Simulation summary

Hg2ZnSeTe2 [Imm2], -3.6% uniaxial strain along [100], other dimensions held | PBEsol | ΔE vs. the undeformed cell 9.430 meV per atom | axial stress under uniaxial loading (tensile positive) -2.837 GPa
CsInBr$_2$ [R-3m], (0001) biaxial strain, ε = +0.75% | mBEEF | ΔE vs. the undeformed cell 0.165 meV per atom | average of the two in-plane principal stresses (tension taken as positive) 0.128 GPa
InGaS$_3$ [Cmc2$_1$], (010) biaxial strain, ε = +0.75% | PET-OMat-S+D3(BJ) (machine-learned potential) | ΔE vs. the undeformed cell 1.006 meV per atom | average of the two in-plane principal stresses (tension taken as positive) 0.951 GPa
SnSi$_5$ [I-4m2], +2.4% uniaxial strain parallel to [110] | r²SCAN | ΔE vs. the undeformed cell 4.525 meV per atom | axial stress under uniaxial loading (tensile positive) 2.761 GPa
Li$_7$TaO$_6$ [R3], -2.4% uniaxial strain parallel to [0001] | AM05 | ΔE vs. the undeformed cell 2.486 meV per atom | axial stress under uniaxial loading (tensile positive) -3.440 GPa
15R-SiC, -0.8% uniaxial strain parallel to [11-20] | PBEsol | ΔE vs. the undeformed cell 0.974 meV per atom | axial stress under uniaxial loading (tensile positive) -3.795 GPa
ZrGeO$_4$ [Cmmm], (001) biaxial strain, ε = +1.5% | r²SCAN | ΔE vs. the undeformed cell 5.415 meV per atom | average of the two in-plane principal stresses (tension taken as positive) 5.543 GPa
RbKAlF$_5$ [Pmmm], under +4.5% shear between [010] and [100] | r2SCAN+D3(BJ) | ΔE vs. the undeformed cell 1.820 meV per atom | shear stress 0.782 GPa
SiO$_2$ [P2$_1$/c], (100) biaxial strain, ε = -1.5% | non-SCC DFTB (tight binding) | ΔE vs. the undeformed cell 0.290 meV per atom
SrMg$_2$N$_2$ [P-3m1], (0001) biaxial strain, ε = +2% | PBEsol | ΔE vs. the undeformed cell 7.175 meV per atom | average of the two in-plane principal stresses (tension taken as positive) 3.971 GPa
Li$_2$CdSiSe$_2$STe [Cm], (001) biaxial strain, ε = +0.8% | SevenNet-l3i5 (machine-learned potential) | ΔE vs. the undeformed cell 0.432 meV per atom | average of the two in-plane principal stresses (tension taken as positive) 0.340 GPa
MgScNO [P4/mmm], -1.2% uniaxial strain parallel to [001] | WC | ΔE vs. the undeformed cell 1.440 meV per atom | axial stress under uniaxial loading (tensile positive) -3.710 GPa